compound & symmetry & case & functional & remark & result & experiment \\
\hline
tetragonal RhGa$_{4}$ & #114 & (001)-oriented surface, 9.7 Å thick film & HSE12 & doubtful: it includes the strain energy of another functional's geometry & surface energy σ 1.17 J/m^2 & - \\
columbite-type SnO$_{2}$ & - & ruthenium atom occupying a tin lattice site, sublattice concentration 1/8 & r2SCAN+D3(BJ) & doubtful: differences from other cells or methods may come from unequal k-meshes, smearings or other settings & highest spin moment of any atom 1.306 Bohr magnetons & - \\
hexagonal NaBrF$_{2}$ & #194 & iodine atom occupying a bromine lattice site, sublattice concentration 1/8 & Hartree-Fock & - & calculated widest band gap in the vicinity of the Fermi level 9.908 eV; calculated occupied-unoccupied gap 9.908 eV & - \\
Sc4C3 & I-43d & - & DFT-HSE06 & - & a-axis length 7.194 Å; volumetric mass density 3.850 g/cm3; average nearest-neighbor distance ⟨d$_{NN}$⟩ 2.245 Å; Sc–neighbour distance averaged over the 3 closest atoms 2.245 Å & a = 7.207 Å (cubic, anti-Th3P4 type, carbon-rich side, in equilibrium with higher carbide, diffraction) \\
monoclinic Co$_{3}$Pt$_{2}$Ni$_{4}$ & #12 & (100)-oriented surface, 11.4 Å thick film & DFT-r2SCAN & doubtful: it includes the strain energy of another functional's geometry & surface energy σ 2.28 J/m^2 & - \\
Ca3Mg2Zn2 & - & (100) film, about 11 Å thick (on the ordered crystal's own axes), with In for the outermost Mg & vdW-DF3-opt2 & - & E$_{vac}$ − E$_{F}$ 3.68 eV & - \\
Ti4Co3NiSi4 & Pm & - & PET-OMat-S (machine-learned potential) & - & cell volume per atom 13.1 Å³ per atom & - \\
CoPtNi3Al3 & P4mm & (110) surface, 8.0 Å film & DFT-PBEsol & - & density of states within about 0.2 eV of the Fermi energy 0.708 states/eV per atom & - \\
orthorhombic In$_{2}$Ga$_{4}$AlSb$_{7}$ & #44 & neutral antisite aluminum on the indium sublattice, 28-atom simulation cell & DFT-r2SCAN & - & average outward breathing displacement of the defect's nearest neighbours -0.123 Å; largest displacement of a host atom 0.139 Å & - \\
Ba2Hf2ZrO8 & C2/m & - & r2SCAN+rVV10 & doubtful: it includes the strain energy of another functional's geometry & formation energy per atom -3.69 eV/atom & - \\
hexagonal MoAl$_{5}$ & #182 & cadmium atom occupying a molybdenum lattice site, sublattice concentration 1/6 & DFT-HSE06 & - & density of states within about 0.4 eV of the Fermi energy 0.239 states/eV per atom & - \\
cubic ScRuGa$_{3}$ & #221 & zinc atom occupying a gallium lattice site (14-fold site), sublattice concentration 1/18 & DFT-HSE06 & - & density of states within about 0.4 eV of the Fermi energy 0.282 states/eV per atom & - \\